When an ordered monolayer of the carboxylic acid C11H5F17O2 (R-COOH → RCOO* + H*, R = 1H,1H,2H,2H-perfluorodecyl, H* on a surface anion) on bare MgO(100) (3.25 molecules per nm², 2 per cell) is calculated with r2SCAN+rVV10 on rev-vdW-DF2 geometries (remark: not checked against measurements), the per-molecule reaction energy ΔEr (from the uncoated surface and gaseous reactant, ΔEr < 0 favorable) is -2.41 eV. When an ordered monolayer of the carboxylic acid C12H22O2 (R-COOH → RCOO* + ½ H2, R = undec-10-enyl) on clean Al(111) single-crystal surface (3.63 molecules per nm², 1 per cell) is calculated with optB88-vdW on rev-vdW-DF2 geometries (remark: not checked against measurements; a thicker slab binds a little more weakly), the per-molecule reaction energy ΔEr (from the uncoated surface and gaseous reactant, ΔEr < 0 favorable) is -3.09 eV. We ran rev-vdW-DF2 on an ordered monolayer of the thiol C7H8S (R-SH → RS* + H*, R = benzyl, H* on a surface anion) on clean alpha-Al2O3 (0001) (2.56 molecules per nm², 1 per cell) (remark: not checked against measurements) and found that its per-molecule reaction energy ΔEr (from the uncoated surface and gaseous reactant, ΔEr < 0 favorable) is -2.27 eV and its reaction energy per unit area relative to the uncoated surface and gas-phase molecules (negative = favorable) is -5.8 eV/nm². When an ordered monolayer of the sulfonic acid C10H5F17O3S (R-SO3H → RSO3* + ½ H2, R = 1H,1H,2H,2H-perfluorodecyl) on clean Ta(110) single-crystal surface (2.61 molecules per nm², 1 per cell) is calculated with r2SCAN+rVV10 on rev-vdW-DF2 geometries (remark: not checked against measurements), the per-molecule reaction energy ΔEr (from the uncoated surface and gaseous reactant, ΔEr < 0 favorable) is -3.55 eV and the WF of the uncoated surface is 5.02 eV. When an ordered monolayer of the thiol C10H5F17S (R-SH → RS* + ½ H2, R = 1H,1H,2H,2H-perfluorodecyl) on clean Pd(111) single-crystal surface (3.05 molecules per nm², 1 per cell) is calculated with rev-vdW-DF2 (remark: not checked against measurements; r2SCAN+rVV10's magnetism here may be an artefact), the per-molecule reaction energy ΔEr (from the uncoated surface and gaseous reactant, ΔEr < 0 favorable) is -2.20 eV, the reaction energy per unit area relative to the uncoated surface and gas-phase molecules (negative = favorable) is -6.7 eV/nm² and the WF of the uncoated surface is 5.57 eV. We ran r2SCAN+rVV10 on rev-vdW-DF2 geometries on an ordered monolayer of the carboxylic acid C13H26O2 (R-COOH → RCOO* + H*, R = dodecyl, H* on a surface anion) on pristine (110) surface of rutile SnO2 (4.66 molecules per nm², 2 per cell) (remark: not checked against measurements; sensitive to the slab's thickness; not every molecule is bonded to the surface; protons moved, so the layer isn't quite the equation's product) and found that its per-molecule reaction energy ΔEr (from the uncoated surface and gaseous reactant, ΔEr < 0 favorable) is -3.01 eV. When an ordered monolayer of the amine C6H7N (R-NH2 → RNH2*, R = phenyl) on clean Pt(111) single-crystal surface (5 molecules per nm², 2 per cell) is calculated with BEEF-vdW on rev-vdW-DF2 geometries (remark: not checked against measurements; not every molecule is bonded to the surface), the per-molecule reaction energy ΔEr (from the uncoated surface and gaseous reactant, ΔEr < 0 favorable) is -0.53 eV. We ran BEEF-vdW on rev-vdW-DF2 geometries on an ordered monolayer of the carboxylic acid C11H5F17O2 (R-COOH → RCOO* + ½ H2, R = 1H,1H,2H,2H-perfluorodecyl) on clean Cu(110) single-crystal surface (2.79 molecules per nm², 1 per cell) (remark: not checked against measurements; a thicker slab binds a little more weakly) and found that its per-molecule reaction energy ΔEr (from the uncoated surface and gaseous reactant, ΔEr < 0 favorable) is -1.59 eV.